amorphous InGaZnO4 of low density (5.53 g/cm³), O atom (bonded to 1 In, 1 Ga and 1 Zn; 2.56 Å from the defect) at an O vacancy holding two H (charge +2; as one H on metal and a hydroxyl; the missing O was bonded to 1 In and 2 Ga; nearest metals Ga at 1.7 Å, In at 2.2 Å, Ga at 2.5 Å, Zn at 3.0 Å and Ga at 3.5 Å) by HSE06 on r2SCAN geometries (remark: such values missed their lab check; a learned potential made the glass) -> ¹⁷O quadrupolar coupling constant C_Q 4.43 MHz
SF$_3$ + O channel of gas-phase SOF$_3$ dissociation by PBE0-D3(BJ)//ωB97X-D3(BJ) (remark: not checked against measurements) -> BDE at 0 K 4.01 eV
diamond cubic Si, F-C pair ($\mathrm{F_{i}}$–$\mathrm{C_{Si}}$), charge 0, spin 1/2, about Cs symmetry, nucleus: C with 4 Si at 1.95 to 2.01 Å, part of the defect, 1.95 Å from the atom with the most spin by PBEsol on HSE06 geometries (remark: this charge is never the stable one; probably depends on the cell's size) -> ¹³C isotropic hyperfine parameter a$_{iso}$ 62.3 MHz, anisotropic ¹³C HFC A$_{aniso}$ (A∥ = A$_{iso}$ + 2A_aniso) 0.58 MHz, Voronoi spin population of the atom 0.025 electrons
CO$_2$* on Co/Si-terminated CoSi$_2$(110) by r2SCAN+rVV10//rev-vdW-DF2 (remark: the same calculation in rev-vdW-DF2 missed its lab check on binding energies) -> harmonic free energy of adsorption at 10 Pa and 200 °C 0.24 eV, harmonic free energy of adsorption at 10 Pa and 300 °C 0.49 eV, harmonic free energy of adsorption at 10 Pa and 400 °C 0.75 eV
gas-phase dissociative ionization e⁻ + Hf(OMe)4(AsH3) → Hf(OMe)4⁺ + AsH3 + 2 e⁻ by ωB97M-V//ωB97X-D3(BJ) (remark: not checked against measurements) -> thermochemical threshold at 0 K 9.19 eV
O-vacancy defect near the interface between Al$_2$O$_3$ and Al$_{0.25}$Ga$_{0.75}$N(0001), 0.8 Å into the amorphous Al2O3 from interface 1, the Ga face, (0001), of Al0.25Ga0.75N against Al2O3, total charge +1, reaction: H in the O vacancy → the vacancy + H on a nearby anion by r2SCAN (remark: one path at one site in one model; only H's modes are counted; not checked against measurements) -> ZPE correction to E$_a$,fwd with ordinary hydrogen (protium) -0.047 eV, zero-point energy of the transition state minus that of the reactant state, with deuterium -0.033 eV, change in reverse barrier height due to zero-point energy, H case -0.171 eV, change in reverse barrier height due to zero-point energy, D case -0.121 eV, zero-point energy contribution to ΔE of reaction, with hydrogen 0.124 eV, ZPE(final state) − ZPE(initial state), D isotope 0.088 eV
loss of one F atom from adsorbed AlFI to the surface, forming AlI* and F*, on Al-terminated Al$_3$Ta(110) by harmonic transition-state theory on rev-vdW-DF2 (remark: this method missed its lab check on barriers) -> log10 of the forward rate coefficient in s⁻¹ at 200 °C 6.1, log10 of the forward rate coefficient in s⁻¹ at 300 °C 7.3, log10 of the forward rate coefficient in s⁻¹ at 400 °C 8.2
p(2×2)-O/Ir(111) (0.25 ML, fcc hollow), C atom (bonded to O and Ir of the surface) of reacted CF (split into CO (with O from the slab, on Ir) and F (on Ir)), adsorption density 0.98 nm⁻² by r2SCAN on r2SCAN+rVV10 geometries (remark: other products may be lower) -> Bader charge on C in the ground state 1.06 e, C Bader charge (core-hole state, incl. hole charge) 0.37 e, extra electrons in the adsorbate's Bader volumes with the core hole relative to the ground state (overestimate of charge transfer) 1.71
Al [Fm-3m], interstitial He at the intrinsic stacking fault on (111), relative to its lowest site in the bulk by RPBE on rescaled r2SCAN geometries (VASP) (remark: not checked against measurements) -> segregation energy at a site with 3 aluminum neighbours, 1.3 Å from the fault centre -0.265 eV
bare WC(0001), ending in W, reaction SiMe3(NMe2) → SiMe3* + NMe2* (SiMe3(NMe2) = (dimethylamino)trimethylsilane), 0.88 nm² cell, gas at 10 Pa by transition-state theory on rev-vdW-DF2//r2SCAN+rVV10 (remark: this method missed its lab check on sticking probabilities; a higher saddle may lie on the way; a lower, reacted state exists; an unconfirmed saddle; crowded by its periodic images; with estimated vibrations) -> log10 of the net rate per site in s⁻¹ at 150 °C, ignoring competing reactions 2.6, log10 of the net rate per site in s⁻¹ at 250 °C, ignoring competing reactions 1.3, log10 of the net rate per site in s⁻¹ at 350 °C, ignoring competing reactions 0.2, log10 of the net rate per site in s⁻¹ at 450 °C, ignoring competing reactions -1.7
gaseous Si(vinyl), name: vinylsilicon by ωB97X-D3(BJ) -> net atomic charge of silicon in the Hirshfeld scheme 0.17 e, Hirshfeld (stockholder) charge on the ethenyl ligand -0.17 e, Si Hirshfeld spin population 0.75, spin population on the CH=CH2 group (Hirshfeld) 0.25
N on O's site in amorphous In-Ga-Zn oxide (In:Ga:Zn = 1:4:1), at an O site originally bonded to Ga at 1.83 Å, Ga at 1.87 Å, Ga at 1.97 Å, Fermi level at the conduction band minimum, against ½N2 and ½O2 by HSE06 (remark: a learned potential made the glass; not checked against measurements, and a related check on crystals missed; a single hole may be bound too weakly; one site in one model) -> formation energy at charge 0 4.89 eV
trigonal YOF, C replacing F ($\mathrm{C_{F}}$) by HSE06 (remark: a further charge may be stable) -> upper limit of the stable charge-state range 5 e, lowest stable defect charge state -3 e
OH/monolayer WSe$_2$, freestanding, adsorbed as the whole molecule, 0.66 per square nanometre by r2SCAN+rVV10 -> adsorbate net charge from Bader analysis -0.35 e, vacuum level shift ΔE$_{vac}$ due to adsorption 0.06 eV, modulus of the adsorbate's Hirshfeld-projected spin magnetic moment 0.50 μB
gas-phase dissociative ionization e⁻ + InBr3(PMe3) → InBr2(PMe3) + Br⁺ + 2 e⁻ by r2SCAN-D4//ωB97X-D3(BJ) (remark: not checked against measurements) -> thermochemical threshold at 0 K 15.28 eV
HfZrO4 [Pc], C on O's site, polar orthorhombic phase, Hf and Zr in alternate (001) planes, charge +1, spin 1/2, on the O site with 2 Hf and 2 Zr at a mean 2.19 Å, about C1 symmetry, nucleus: O with 2 Zr at 2.04 to 2.18 Å and 1 Hf at 2.10 Å, 2.72 Å from the atom with the most spin by r2SCAN on HSE06 geometries (remark: this charge is never the stable one) -> ¹⁷O C$_Q$ 1.32 MHz, Voronoi spin population of the atom 0.035 electrons
H/Ru(0001) (1 ML, fcc hollow), C atom (in C4HF6; bonded to 2 F and C) of reacted hexafluorobutadiene (turned into C4HF6 (with H from the slab, on Ru)), adsorption density 0.99 nm⁻² by PBEsol ΔSCF on r2SCAN+rVV10 geometries (remark: its lab check passed, but had no case like this; other products may be lower) -> C 1s binding energy (referenced to the Fermi level, calibrated to one measured line) 288.19 eV
In-Ga-Zn oxide (amorphous, 5:1:3 metal atomic ratio), O atom (bonded to 1 In, 1 Ga and 1 Zn; 3.36 Å from the defect) at an O vacancy (charge 0; the missing O was bonded to 2 In, 1 Ga and 1 Zn; nearest metals Ga at 1.8 Å, In at 2.1 Å, In at 2.1 Å, Zn at 2.5 Å and Ga at 3.5 Å) by r2SCAN (remark: such values missed their lab check; a learned potential made the glass) -> ¹⁷O quadrupolar coupling constant C_Q 5.10 MHz, quadrupole asymmetry parameter η 0.70
short-circuited TaN(111)/wz-Zn$_{0.67}$Mg$_{0.33}$O(0001)/TaN(111) heterostructure with each electrode terminated by its Ta plane, single-domain film 8 cation planes thick, less abundant cation ordered in zigzag chains, TaN in the rock-salt structure strained to match the film by r2SCAN+rVV10 (remark: not checked against measurements) -> minor principal strain imposed on the electrode to fit the film (positive in tension) 4.4 %, maximum principal strain of the electrode matched to the film (tensile positive) 4.4 %
gas-phase reaction Zr(OMe)4(NH3) → Zr(OMe)4 + NH3 by a collision-limit estimate on ωB97M(2)//PBE0-D3(BJ) (remark: not checked against measurements) -> log10 of an upper bound on the high-pressure rate constant in s⁻¹ at 200 °C 10.4, log10 of an upper bound on the high-pressure rate constant in s⁻¹ at 300 °C 11.4, log10 of an upper bound on the high-pressure rate constant in s⁻¹ at 400 °C 12.0
amorphous HfO2 on amorphous SiO2, Si atom (bonded to 3 O at 1.62 to 1.64 Å and 1 Si at 2.27 Å; 3.6 Å from the defect's centre; 1.4 Å into the amorphous SiO2 from the interface) at an O vacancy with added F (charge -1; 1.6 Å into the amorphous HfO2 from the interface) in a stack by HSE06 (remark: one small model of the interface; includes a wider rearrangement of the stack; atoms move off their sites) -> ground-state IAO charge of Si 1.34 e
amorphous ternary oxide containing indium and zinc in a mole ratio of 1 to 2, In atom (with a share of the trapped electrons; neighbours O at 2.07, 2.18 and 2.22 Å; nearest metal In at 2.84 Å; 1.69 Å from the defect) at an O vacancy (charge 0; the missing O was bonded to 4 In; nearest metals In at 1.7 Å, In at 1.8 Å, In at 2.5 Å, Zn at 2.9 Å and In at 2.9 Å) by r2SCAN (remark: a learned potential made the glass; includes a lasting rearrangement of the glass) -> n$_s$(defect) − n$_s$(no defect) within the same atom's sphere 0.14
polar orthorhombic (Pca21) HfO$_2$ with Mg on 3.12% of the cation sites and compensating vacancies on 1.56% of the O sites, (111) film, ε$_{xx}$ = ε$_{yy}$ = 0%, single SQS cell (Hf$_{31}$MgO$_{63}$) by r2SCAN+rVV10 (remark: not checked against measurements) -> cell length a 5.225 Å, b lattice parameter 5.021 Å, lattice constant c 5.052 Å
low quartz (SiO$_2$), Sc replacing Si ($\mathrm{Sc_{Si}}$), charge 0, spin 1/2, about C1 symmetry, nucleus: Si with 4 O at 1.60 to 1.63 Å, 3.47 Å from the atom with the most spin by HSE06 (remark: HSE06, which gave the structure, may spread the hole too far) -> Voronoi spin population of the atom 0.000 electrons, l = 1 component of the spin population in the atom's PAW sphere -0.001 electrons